DFT-r2SCAN run on C on Si's site near the interface of SiO2 on 4H-SiC(11-20), 0.9 Å into the 4H-SiC from interface 1 (remark: one site in one model; the same calculation in HSE06 missed its lab check) finished: 0/-1 CTL referenced to the 4H-SiC VBM = 2.48 eV